DFT results

cubic Ba₃NTe (space group Pm3̄m) by r²SCAN+rVV10 => net moment 0.00 μB/atom
triclinic Cr₁₉NdO₄₈ (space group P1) by r²SCAN+U (remark: 4f moments left out) => net moment 0.04 μB/atom
orthorhombic FePa₂B₁₀ (space group Pbam) by r2SCAN => net moment 0.00 μB/atom
orthorhombic In₁₁YN₁₂ (space group Pmc2₁) by r²SCAN+rVV10 => net moment 0.00 μB/atom
Zr3SeS5 (space group Cm) by r²SCAN+rVV10 => net moment 0.00 μB/atom
monoclinic ZnTiN₂ (zinc titanium nitride) (space group Cm) by r²SCANh => net moment 0.00 μB/atom
orthorhombic BiLaO₄ (space group Cmc2₁) by r2SCAN => net moment 0.00 μB/atom
rhombohedral SnTi₂BaO₆ (space group R3m) by r2SCAN => net moment 0.00 μB/atom
tetragonal Nb₄Ta₆O₇ (space group I4/mmm) by r2SCAN => net moment 0.00 μB/atom
triclinic CuK₃O₃ (space group P1̄) by r²SCAN+U => net moment 0.00 μB/atom
cubic SnY₃LaSb₃ (space group Pm3̄m) by r2SCAN => net moment 0.00 μB/atom
monoclinic V₂Nb₄B₆C₃ (space group C2/m) by r2SCAN => net moment 0.00 μB/atom
tetragonal IrLaCaSr₂ (space group P4/mmm) by r2SCAN => net moment 0.00 μB/atom
tetragonal Sc₃LiSe₄ (space group I4/mmm) by r2SCAN => net moment 0.00 μB/atom
rhombohedral Nb₂CaLiO₆ (space group R3) by PBEsol => net moment 0.00 μB/atom
cubic Ga₃InSb₄ (space group P4̄3m) by r2SCAN => net moment 0.00 μB/atom
monoclinic TiCu₂AcGd₂LaO₁₀ (space group P2₁) by r²SCAN+U => net moment 0.00 μB/atom
orthorhombic Ir₃CuO₈ (space group Cmmm) by r2SCAN => net moment 0.00 μB/atom
triclinic PdRb₆Ge₂S₈ (space group P1̄) by rev-vdW-DF2 => net moment 0.00 μB/atom
cubic La₇Sr₂₀O₂₆ (space group Fm3̄m) by r2SCAN => net moment 0.00 μB/atom
CaPbSnSe3 (space group P3m1) by r²SCAN+rVV10 => net moment 0.00 μB/atom
tetragonal Al₂BaSi₂ (space group I4/mmm) by PBEsol => net moment 0.00 μB/atom
BiCuO2 (space group Pbca) by r²SCAN+U => net moment 0.00 μB/atom
Mg2VWO6 (space group P1) by r²SCAN+U => net moment 0.00 μB/atom